[SevenNet-0 (machine-learned potential)] Ba5Sb2OSe (P4/mmm): lowest optical phonon at the zone centre (negative if imaginary) = -107.3 cm⁻¹
[r2SCAN meta-GGA] BaCa2Sn4 (Immm): lowest optical phonon at the zone centre (negative if imaginary) = 38.24 cm⁻¹
[r2SCAN+D3(BJ)] SnF4 (C2/c): lowest optical phonon at the zone centre (negative if imaginary) = 122.6 cm⁻¹
[MACE-MPA-0 (machine-learned potential)] In3GaO (Pm-3m): lowest optical phonon at the zone centre (negative if imaginary) = 53.19 cm⁻¹
[HSE12] TiCu2Al5 (I4/mmm): lowest optical phonon at the zone centre (negative if imaginary) = 132.3 cm⁻¹
[PET-OMat-S (machine-learned potential)] PbMnCdF6 (P312): lowest optical phonon at the zone centre (negative if imaginary) = 67.50 cm⁻¹
[DFT (PBEsol)] ZrSiSe (P4/nmm): lowest optical phonon at the zone centre (negative if imaginary) = 114.7 cm⁻¹
[MACE-MPA-0 (machine-learned potential)] CuPO3 (P42/mnm): lowest optical phonon at the zone centre (negative if imaginary) = 28.33 cm⁻¹
[r2SCAN meta-GGA] KNaAl2Ge2 (P4mm), pressure: 2 GPa: lowest optical phonon at the zone centre (negative if imaginary) = 76.51 cm⁻¹
[PET-MAD-S 1.6+D3(BJ) (machine-learned potential)] HfZr2S3Se3 (R3): lowest optical phonon at the zone centre (negative if imaginary) = 61.41 cm⁻¹
[PET-OMAD-S (machine-learned potential)] PdGa2Br4Cl2 (I4/mmm): lowest optical phonon at the zone centre (negative if imaginary) = -57.15 cm⁻¹
[DFT (PBEsol)] Ni5Al (Pmmn): lowest optical phonon at the zone centre (negative if imaginary) = 96.17 cm⁻¹